1. PO2 (#204): rVV10 (remark: without LO-TO splitting) top optical phonon 1375 cm-1
2. Y4C3 (I-43d): r2SCAN (remark: without LO-TO splitting) top optical phonon 527 cm-1
3. Mn5Al3 (Im-3m): r2SCAN (remark: without LO-TO splitting) top optical phonon 341 cm-1
4. In2Ga2BAs5 (#119), +3% axial strain in the [110] direction: PET-OMAD-S (machine-learned potential) (remark: without LO-TO splitting) top optical phonon 517 cm-1
5. gold bismuth telluride (AuBiTe2) (#166): HSE06 (remark: without LO-TO splitting) top optical phonon 121 cm-1
6. V2WGe2Si4 (#21): PBEsol (remark: without LO-TO splitting) top optical phonon 447 cm-1
7. potassium mercury selenide (K2HgSe) (#225): PBEsol (remark: without LO-TO splitting) top optical phonon 125 cm-1
8. Ti5MoCo4 (P4/mmm), +0.75% biaxial strain in the (110) plane: PBEsol (remark: without LO-TO splitting) top optical phonon 333 cm-1
9. α-SrSiO3 (C2/c), -1.6% biaxial strain in the (100) plane: PBEsol (remark: without LO-TO splitting) top optical phonon 1136 cm-1
10. In3Al2P2Sb3 (#160), same cell size and shape as In3Al2As2Sb3: r2SCAN (remark: without LO-TO splitting) top optical phonon 404 cm-1
11. BiSeCl (Pmmn): r2SCAN+D3(BJ) (remark: without LO-TO splitting) top optical phonon 217 cm-1
12. BaSr3Cl4F4 (#107): HSE06 (remark: without LO-TO splitting) top optical phonon 264 cm-1